PBEsol (partly with r²SCAN force constants) + T-matrix and Boltzmann transport run on ZnInGaO4 in R3m, Mg on In's site, ordered model, charge -1, no free-carrier scattering, 1e20 defects/cm³, averaged over directions (remark: the same calculation in r2SCAN missed its lab check on dopants that give free carriers; the defect's scattering is probably a little low; the real, disordered material conducts heat much less well; probably a little high, from the phonon mesh) finished: reduction of the lattice thermal conductivity at 300 K = 7.9 %, added thermal resistivity at 300 K = 3.7 m K/kW
HSE06 (partly with r²SCAN force constants) + T-matrix and Boltzmann transport run on cubic diamond (C), point defect Pd(C), q = +2, defect density 1×10²⁰ cm⁻³, without phonon-carrier scattering (remark: the same calculation in r2SCAN missed its lab check on dopants that give free carriers; from a small supercell, whose images affect the defect strongly) finished: reduction of the lattice thermal conductivity at 300 K = 78 %, added thermal resistivity at 300 K = 1.3 m K/kW
PBEsol (partly with r²SCAN force constants) + T-matrix and Boltzmann transport run on rutile GeO2 in P42/mnm, Y on Ge's site, charge -1, no free-carrier scattering, 1e20 defects/cm³, averaged over directions (remark: the same calculation in r2SCAN missed its lab check on dopants that give free carriers; the defect's scattering is probably a little low; rough, as an atom is too loosely held to be harmonic) finished: reduction of the lattice thermal conductivity at 300 K = 22 %, added thermal resistivity at 300 K = 6.4 m K/kW
HSE06 (partly with r²SCAN force constants) + T-matrix and Boltzmann transport run on 4H-SiC, point defect Ca(Si), 4H structure, k site of the Si sublattice, defect charge -2, 1e20 defects per cm³, phonon-carrier scattering excluded, isotropic average (remark: the same calculation in r2SCAN missed its lab check on dopants that give free carriers; the defect's scattering is probably a little low; from a small supercell, whose images affect the defect strongly) finished: reduction of the lattice thermal conductivity at 300 K = 59 %, added thermal resistivity at 300 K = 3.1 m K/kW
r²SCAN + T-matrix and Boltzmann transport run on α-Ga2O3, point defect Si(Ga), defects of charge +1 at 1×10²⁰ cm⁻³, no scattering by free electrons or holes, mean over crystal directions (remark: this method missed its lab check on dopants that give free carriers; the defect's scattering is probably a little low) finished: reduction of the lattice thermal conductivity at 300 K = 5.9 %, added thermal resistivity at 300 K = 3.9 m K/kW
r²SCAN + T-matrix and Boltzmann transport run on cubic BP, point defect C(B), q = +1, defect density 1×10²⁰ cm⁻³, without phonon-carrier scattering (remark: this method missed its lab check on dopants that give free carriers) finished: reduction of the lattice thermal conductivity at 300 K = 5.2 %, added thermal resistivity at 300 K = 0.12 m K/kW
HSE06 (partly with r²SCAN force constants) + T-matrix and Boltzmann transport run on diamond cubic Si in Fd-3m, point defect Ta(Si), q = -1, S = 2/2, without phonon–carrier scattering, n_def = 1×10²⁰ cm⁻³ (remark: the same calculation in r2SCAN missed its lab check on dopants that give free carriers; leaves out scattering by the defect's spin or reorientation; from a small supercell, whose images affect the defect strongly) finished: reduction of the lattice thermal conductivity at 300 K = 68 %, added thermal resistivity at 300 K = 12 m K/kW
HSE06 (partly with r²SCAN force constants) + T-matrix and Boltzmann transport run on periclase (MgO), point defect Sn(Mg), neutral defects at 1e20 cm⁻³ (remark: the same calculation in r2SCAN missed its lab check) finished: reduction of the lattice thermal conductivity at 300 K = 34 %, added thermal resistivity at 300 K = 9.3 m K/kW
HSE06 (partly with r²SCAN force constants) + T-matrix and Boltzmann transport run on zinc-blende AlP in F-43m, Zr on Al's site, charge +1, no free-carrier scattering, 1e20 defects/cm³ (remark: the same calculation in r2SCAN missed its lab check on dopants that give free carriers; the defect's scattering is probably a little low; from a small supercell, whose images affect the defect strongly) finished: reduction of the lattice thermal conductivity at 300 K = 59 %, added thermal resistivity at 300 K = 14 m K/kW
r²SCAN + T-matrix and Boltzmann transport run on bixbyite In2O3 in Ia-3, point defect Zn(i), q = +2, defect density 1×10²⁰ cm⁻³, without phonon-carrier scattering (remark: this method missed its lab check on dopants that give free carriers; the defect's scattering is probably a little low) finished: reduction of the lattice thermal conductivity at 300 K = 34 %, added thermal resistivity at 300 K = 38 m K/kW
HSE06 (partly with r²SCAN force constants) + T-matrix and Boltzmann transport run on zinc-blende Ge0.5Si0.5, point defect Fe(Ge), ordered configuration, -1 charge state, spin moment 1 μB, carrier scattering excluded, defect density 1e20 cm⁻³ (remark: the same calculation in r2SCAN missed its lab check on dopants that give free carriers; leaves out scattering by the defect's spin or reorientation; rough, as its electronic state depends on the k-points; the real, disordered material conducts heat much less well) finished: reduction of the lattice thermal conductivity at 300 K = 77 %, added thermal resistivity at 300 K = 25 m K/kW
r²SCAN + T-matrix and Boltzmann transport run on wurtzite ZnO, point defect Mo(Zn), defects of charge +4 at 1×10²⁰ cm⁻³, no scattering by free electrons or holes, mean over crystal directions (remark: this method missed its lab check on dopants that give free carriers; the defect's scattering is probably a little low; the change in the bonds probably reaches beyond the atoms calculated; rough, as a distortion around the defect is nearly unstable) finished: reduction of the lattice thermal conductivity at 300 K = 64 %, added thermal resistivity at 300 K = 36 m K/kW
HSE06 (partly with r²SCAN force constants) + T-matrix and Boltzmann transport run on wurtzite GaN in P63mc, point defect Si(N), defects of charge -1 at 1×10²⁰ cm⁻³, no scattering by free electrons or holes, mean over crystal directions (remark: the same calculation in r2SCAN missed its lab check on dopants that give free carriers; the defect's scattering is probably a little low; the change in the bonds probably reaches beyond the atoms calculated) finished: reduction of the lattice thermal conductivity at 300 K = 46 %, added thermal resistivity at 300 K = 3.5 m K/kW
PBEsol (partly with r²SCAN force constants) + T-matrix and Boltzmann transport run on BN in F-43m, P on B's site, charge +2, no free-carrier scattering, 1e20 defects/cm³ (remark: the same calculation in r2SCAN missed its lab check on dopants that give free carriers; the defect's scattering is probably a little low) finished: reduction of the lattice thermal conductivity at 300 K = 40 %, added thermal resistivity at 300 K = 0.78 m K/kW
r²SCAN + T-matrix and Boltzmann transport run on wurtzite AlN, point defect C(N), charge state 0, 1 unpaired electron, defect density 1e20 cm⁻³, isotropic average (remark: this method missed its lab check; leaves out scattering by the defect's spin or reorientation) finished: reduction of the lattice thermal conductivity at 300 K = 63 %, added thermal resistivity at 300 K = 5.0 m K/kW
PBEsol (partly with r²SCAN force constants) + T-matrix and Boltzmann transport run on zinc-blende AlAs in F-43m, interstitial Cu, charge +1, no free-carrier scattering, 1e20 defects/cm³ (remark: the same calculation in r2SCAN missed its lab check on dopants that give free carriers; the defect's scattering is probably a little low) finished: reduction of the lattice thermal conductivity at 300 K = 61 %, added thermal resistivity at 300 K = 22 m K/kW
PBEsol (partly with r²SCAN force constants) + T-matrix and Boltzmann transport run on cubic GaP, point defect Ti(Ga), q = +1, defect density 1×10²⁰ cm⁻³, without phonon-carrier scattering (remark: the same calculation in r2SCAN missed its lab check on dopants that give free carriers; the defect's scattering is probably a little low; from a small supercell, whose images affect the defect strongly) finished: reduction of the lattice thermal conductivity at 300 K = 57 %, added thermal resistivity at 300 K = 14 m K/kW
r²SCAN + T-matrix and Boltzmann transport run on beta-Si3N4 in P63/m, point defect In(Si), defects of charge -1 at 1×10²⁰ cm⁻³, no scattering by free electrons or holes, mean over crystal directions (remark: this method missed its lab check on dopants that give free carriers; the defect's scattering is probably a little low; may not be converged in the phonon mesh; this method makes the pure crystal's conductivity far too high; a defect's relative effect may be much too large) finished: reduction of the lattice thermal conductivity at 300 K = 69 %